First-principles data

According to PET-OMat-S (machine-learned potential), orthorhombic Ga6PdNi3Ca (Amm2) has a shear modulus (Hill average) of 32.72 GPa, a Young's modulus (Hill average) of 88.63 GPa, a highest zone-centre vibration of the computed cell of 224.6 cm⁻¹, an energy of mixing from CaPd4Ga6 and CaNi4Ga6 in the P-6m2 structure of -1.110 meV/atom, a Poisson's ratio (Hill average) of 0.354 and a longitudinal speed of sound in a polycrystal of 4.518 km/s.
At the r2SCAN+SOC level, a neutral missing Au atom (V_Au) (next to 1 Au and 2 Ga) in orthorhombic GaAu3Sr2 (Pmm2) (24-atom supercell) shows a density of states within about 0.4 eV of the Fermi level of 0.491 states/eV per atom.
According to HISS+SOC, trigonal BeSrSbH(11-20) surface (P3m1) (thickness t = 8.4 Å) has a computed band gap of 1.92 eV.
According to HSE06, hexagonal Au2Nb(11-20) surface (P6/mmm) (thickness t = 9.2 Å) has a work function of 4.97 eV.
According to PBEsol, orthorhombic AlB2PAs2 (Imm2) has a longitudinal speed of sound in a polycrystal of 7.457 km/s, a transverse speed of sound in a polycrystal of 4.506 km/s and an elastic Debye temperature of 593.4 K.
At the PET-MAD-S 1.6 (machine-learned potential) level, a Se dopant on a Sb site (Se_Sb) in hexagonal CuCaSb (P63/mmc) (1-in-8 replacement) shows a substitution energy of -0.74 eV.
At the vdW-DF2 level, trigonal Al6Ni3CoRu2 (P3m1) shows a density of states within about 0.4 eV of the Fermi level of 0.487 states/eV per atom.
At the rVV10 level, a sheet of monoclinic Ni2NbTe2Se (P21/m) (thickness 1 layer) shows a formation energy of -0.27 eV/atom.